Q: What does PBEsol0 give for ordered Si0.5Ge0.5O2 (space group P6_3mc, no. 186) (remark: doubtful: it includes the strain energy of another functional's geometry)?
A: The enthalpy of mixing ΔH_mix from the P63/mmc end members SiO2 and GeO2 is 3.014 meV/atom.

Q: What does PBEsol give for SiGe3O8 (space group P3m1) (remark: doubtful: the cell and its end members may not have kept one structure)?
A: The enthalpy of mixing ΔH_mix from the P63/mmc end members SiO2 and GeO2 is 10.46 meV/atom.

Q: What does PBEsol give for ordered Si0.75Ge0.25O2 (space group P3m1, no. 156) (remark: doubtful: the cell and its end members may not have kept one structure)?
A: The enthalpy of mixing ΔH_mix from the P63/mmc end members SiO2 and GeO2 is 11.21 meV/atom.